First-principles data

* (101) surface of α-cristobalite SiO2 with a single-silanol density of 4.9 nm⁻², C atom (in C5H5MgO3; bonded to H, O and 2 C; one of 2 alike) of the adsorbed product of the step O-Mg(C5H5)* + O3 → O-Mg(C5H5O3)* (earlier: MgCp2 binds at O-H and loses Cp as CpH), adsorption density 0.61 nm⁻²: HSE06 ΔSCF on r2SCAN+rVV10 geometries (remark: not checked against measurements; the product may have lower forms) C 1s core-level shift (CLS) referenced to the C atom with H, 2 C and Mg neighbors in an isolated MgCp2 molecule 1.48 eV
* hydroxylated monoclinic ZrO2(-111) surface (4.5 bridging OH/nm²), C atom (bonded to 2 N, and to Zr of the surface) of intact adsorbed 1,3-dimethylimidazol-2-ylidene, adsorption density 0.75 nm⁻²: r2SCAN ΔSCF on r2SCAN+rVV10 geometries (remark: not checked against measurements; a bond of the surface opens) C 1s binding energy shift with respect to the C atom bonded to 2 N in IMe vapour 0.33 eV, initial-state part of the C 1s shift (relative to C bonded to 2 N in gaseous IMe) 1.62 eV, final-state (screening) part of the C 1s shift (relative to C bonded to 2 N in gaseous IMe) -1.29 eV
* hydroxylated monoclinic HfO2(001), with 7.6 bridging OH per nm², C atom (bonded to 2 C and N) of intact adsorbed aniline, coverage 0.95 per nm²: PBEsol ΔSCF on r2SCAN+rVV10 geometries (remark: not checked against measurements) C 1s BE shift from C bonded to N and 2 C in aniline vapor -0.29 eV